First-principles data

Calculations on titanium triselenide [Cmcm] (temperature: 600) with a constant relaxation time in r2SCAN with spin-orbit coupling yield an undoped Seebeck coefficient at 600 K of -116 μV/K.